First-principles data

Experimentally, Fe0.60Ni0.40 (alloy, Fm-3m) has a bulk modulus of 129 GPa (paramagnetic-state modulus). When Fe3Ni2 (I4/mmm) is calculated with PBEsol, Reuss's bound at 300 K, the Reuss lower bound on the bulk modulus at T = 300 K from GGA-PBEsol is 189.9 GPa.